With PET-MAD-S 1.6+D3(BJ) (machine-learned potential), we obtain for Bi2Sb2S3Te3 in R-3m a formation energy of -0.32 eV/atom.
With PBEsol, we obtain for Sn5C4Ge in I-4m2 a formation energy of 0.74 eV/atom.
With vdW-DF3-opt1, we obtain for AlSeI in C2/m a formation energy of -0.93 eV/atom.
With HSE06, we obtain for Sn4GaZnCo6 in P6/mmm (remark: doubtful: the reference from which the result counts may be unsound) a formation energy of -0.03 eV/atom.
Calculations on CdPt3 in Pm-3m with r2SCAN yield a formation energy of -0.24 eV/atom.
With PBEsol, we obtain for Zn2PtSr in R3m a formation energy of -0.52 eV/atom.
Calculations on BSiSbN4 in R3 with PET-OMat-S (machine-learned potential) yield a formation energy of -0.36 eV/atom.
Calculations on SrGeCl in R-3m with r2SCAN+rVV10 yield a formation energy of -1.68 eV/atom.
Calculations on stannite Ag2ZnSiSe4 in I-42m with HSE06 yield a formation energy of -0.48 eV/atom.
With PET-OMAD-S (machine-learned potential), we obtain for Pt4Nb3Ta in Fmm2 a formation energy of -0.66 eV/atom.
Calculations on PbGe2Si5 in Pmm2 with MACE-MPA-0 (machine-learned potential) yield a formation energy of 0.16 eV/atom.
Experimentally, LaAlO3 (perovskite, R-3c) has a formation enthalpy of -1801.6 kJ/mol, or -3.7345 eV/atom (298 K). With r2SCAN, we obtain for cubic LAO in Pm-3m a formation energy of -3.62 eV/atom.
With r2SCAN+rVV10, we obtain for SnSb2Se2Te2 in R3m a formation energy of -0.21 eV/atom.
Calculations on In2PdZr in P4/mmm with r2SCAN+SOC yield a formation energy of -0.52 eV/atom.
With r2SCAN+SOC, we obtain for Au4K6BrCl in I4/mmm a formation energy of -0.85 eV/atom.
Calculations on Sn2TiHfC4 in P3m1 with RPA@r2SCAN yield a formation energy of 0.24 eV/atom.
With r2SCAN, we obtain for SnAg2Au2Ba2Ge3 in C2 a formation energy of -0.47 eV/atom.
With PET-MAD-S 1.6 (machine-learned potential), we obtain for Ga2In3As5 in Imm2 a formation energy of -0.39 eV/atom.
With HSE06, we obtain for CdEu4Ba in P4/mmm (remark: doubtful: it relaxed to a cell whose proportions differ from the given one's by over 8%) a formation energy of -0.10 eV/atom.
Calculations on La2AgCu in Amm2 with LDA yield a formation energy of -0.14 eV/atom.
Calculations on Cd5Se2Te3 in R3m with r2SCAN yield a formation energy of -0.63 eV/atom.
Calculations on CoAu2Sr2O2S2 in I4/mmm with vdW-DF yield a formation energy of -1.42 eV/atom.
With r2SCAN, we obtain for VKCl6 in F-43m a formation energy of -1.45 eV/atom.
With rev-vdW-DF2, we obtain for Ba2SrCa in Cmm2 a formation energy of 0.02 eV/atom.
With SCAN+rVV10, we obtain for AlNaGeO4 in I-4 a formation energy of -2.49 eV/atom.
Calculations on CaCuP in P63/mmc with LDA yield a formation energy of -0.95 eV/atom.
Calculations on GdYMn2Fe2Si4 in C222 with HSE06 (remark: doubtful) yield a formation energy of -0.55 eV/atom.
With MACE-MPA-0 (machine-learned potential), we obtain for MoHf3C4 in Cmmm a formation energy of -0.75 eV/atom.
With WC, we obtain for Cu2Mo in Fd-3m a formation energy of 0.20 eV/atom.
Calculations on NaHfS2 in R-3m with PBEsol yield a formation energy of -1.52 eV/atom.
Calculations on Ti2Ta2CN in P-3m1 with PBEsol yield a formation energy of -1.02 eV/atom.
Calculations on Zn2MgSSe2 in P3m1 with r2SCAN yield a formation energy of -0.88 eV/atom.